compound	system	method	remark	¹⁷O QCC (C_Q) [MHz]
low-density amorphous InGaZnO4 (4.75 g/cm³)	O atom (bonded to 2 In and 1 Ga; 3.41 Å from the defect) at an O vacancy (charge +2; the missing O was bonded to 2 In and 1 Ga; nearest metals Ga at 2.0 Å, In at 2.4 Å, Zn at 2.8 Å, Ga at 2.8 Å and In at 2.8 Å)	LAK on r2SCAN geometries	such values missed their lab check; a learned potential made the glass; includes a lasting rearrangement of the glass; the sign means little, as η is near 1	-4.10